Computed values

Within ωB97M-V/SMD//B3LYP-D4 with 12 explicit outer waters, [RuF3(OH)(H2O)2]⁻ in aqueous solution (octahedral, doublet) is found to have a combined IAO charge of all outer-sphere H2O molecules of -0.19 e. [In(S2O3)(H2O)5]+ in aqueous media (octahedral, singlet, ligand bound by 1 S; ligand, in any protonation state: thiosulfate) was studied in ωB97M-V/SMD//B3LYP-D4 with 12 explicit outer waters (remark: a structure keeps a stray imaginary mode), where its combined IAO charge of all outer-sphere H2O molecules equals 0.45 e.